Computed values

## CuSrTe3Y in Cmcm, no. 63
r²SCAN+rVV10 results
valence-band separation Ev1 − Ev2: 0.00 eV

## chalcopyrite AgAlS2
r2SCAN meta-GGA results
EFG Vzz (Ag): 5.22 ×10²¹ V/m²
Ag quadrupolar asymmetry parameter ηQ: 0.00
EFG Vzz (Al): -0.115 ×10²¹ V/m²
Al quadrupolar asymmetry parameter ηQ: 0.00
absolute value of eQV_zz/h at the aluminum nucleus: 0.406 MHz
max. NQR freq. (Al): 0.122 MHz

## CuHf3Rh4 in Pmmm, no. 47
r2SCAN meta-GGA results
atomic volume: 16.0 Å³ per atom

## AlF6SrTl in Imma, no. 74
r2SCAN meta-GGA results
thallium 6s occupation number per atom: 1.9
occupied Tl 6s band centre relative to the VBM: -1.41 eV
thallium 6p occupation number per atom: 0.3
occupied Tl 6p band centre relative to the VBM: -2.46 eV
aluminum 3p occupation number per atom: 0.5
occupied Al 3p band centre relative to the VBM: -4.21 eV

## Hf2Se in P63/mmc, no. 194
HSE06 hybrid DFT results
calculated band-gap energy: 0.00 eV

## AlMg2N4Ta in Pmn21, no. 31
r2SCAN meta-GGA results
c-axis hole effective mass: 1.4 m_e
hole mass along the a-axis: 1.8 m_e
hole eff. mass (b direction): 2.4 m_e

## BaO11P2Ta2 in R-3m, no. 166
r2SCAN meta-GGA results
first-order pressure coefficient of the electronic gap: 7.3 meV/GPa
calculated band gap volume deformation potential: -0.59 eV
calculated rate of change of the minimum vertical gap with the natural logarithm of volume: -0.59 eV
B: 80.8 GPa

## LaNa3Pu2S6 in C2/m, no. 12
r2SCAN meta-GGA results
formation energy per atom: -2.00 eV atom⁻¹

## ordered SnSe0.5S0.5 in Pmn21, no. 31
r²SCAN+rVV10 results
atomic volume: 25.9 Å³ per atom

## C12H13N3O2S in P-1, no. 2
r²SCAN+rVV10 shifted to the HSE06 gap results
n (λ = 589 nm, E at 36° to b): 1.65
index of refraction at 589 nm for light polarized 18° from the c-axis: 1.85
index of refraction at 589 nm along a principal axis tilted 52° from a: 2.04

## MgIn2Sn3 in Cmmm
r2SCAN meta-GGA results
formation energy per atom: 0.06 eV atom⁻¹

## Al3Ga8La3 in Immm, no. 71
r2SCAN meta-GGA results
elastic stiffness C44: 51.4 GPa
elastic stiffness C55: 61.8 GPa
elastic stiffness C66: 60.9 GPa

## YPd8 in I4/mmm
r2SCAN meta-GGA results
remark: metallic, and in good metals electrons carry most of the heat
bulk/shear modulus ratio: 3.34
longitudinal speed of sound: 4.52 km s⁻¹
transverse sound velocity: 2.09 km s⁻¹
mean sound velocity vm: 2.36 km s⁻¹
Debye temp.: 279 K
κL,min: 0.77 W/(m K)

## Fe4RhW in F-43m, no. 216
r2SCAN meta-GGA results
density of states at the Fermi level: 0.61 per eV per atom

## Ba2P2Si in P21/c, no. 14
r²SCAN+rVV10 results
modulus of elasticity in shear: 27.1 GPa
E: 67.3 GPa
Poisson's ratio σ: 0.24
density: 4.20 g/cm3
B: 43.1 GPa
elastic anisotropy (universal index): 0.62

## MoSSe in P-3m1, no. 164
r²SCAN+rVV10 results
electron effective mass for density of states calculations: 2.6 m_e
Nc at 300 K: 1.1e+20 cm⁻³
CB1–CB2 separation: 0.02 eV
mh: 1.1 m_e
density of states effective mass of holes: 1.1 m_e
effective DOS Nv (T = 300 K): 2.8e+19 cm⁻³

## Cl2Ga2I6Mn in C2/m, no. 12
HSE06 hybrid DFT results
calculated lowest direct bandgap: 3.26 eV
calculated Eg^SOC: 3.02 eV

## CuMgScTe3 in P21/m, no. 11
r²SCAN+rVV10 results
formation energy per atom: -0.88 eV atom⁻¹

## Ag2Zn in I4/mmm
r2SCAN meta-GGA results
mean ε2 over 800–2500 nm (interband only, no Drude term): 12

## Ba3InSn8 in P3m1, no. 156, tin-119 Mössbauer spectra
r2SCAN meta-GGA results
mean isomer shift δ with respect to CaSnO3 or SnO2: 2.47 mm/s

## GaIn4RhSc in P4/mmm, no. 123
r2SCAN meta-GGA results
reflectivity at 450 nm: 58 %
reflectivity at 550 nm: 56 %
reflectivity at 633 nm: 62 %
reflectivity at 650 nm: 63 %

## Ti4ZnC2As in P-6m2
r2SCAN meta-GGA results
ρλ along the worst axis: 29.2 ×10⁻¹⁶ Ω m²

## Nb2O15Ti2Y4 in Imm2, no. 44
r2SCAN meta-GGA results
electron effective mass along the a axis: 2.7 m_e
effective mass of electrons along the crystallographic b axis: 4.3 m_e
effective electron mass in the c direction: 9.1 m_e

## PrSbTe in P4/nmm, no. 129
r²SCAN+rVV10 results
EFG Vzz (Sb): -45.1 ×10²¹ V/m²
Sb quadrupolar asymmetry parameter ηQ: 0.00
absolute value of eQV_zz/h at the antimony nucleus: 593 MHz
max. NQR freq. (Sb): 178 MHz